Computed values

hexagonal TiGa2 (space group P6/mmm) / PBE (remark: doubtful) / spin polarisation near the Fermi level: 30.16 %
hexagonal Ag3Rh (space group P-6m2), lattice fixed to that of Ru3Rh / LDA (remark: doubtful) / spin polarisation near the Fermi level: -15.04 % / largest spin moment on one atom: 0.182 μB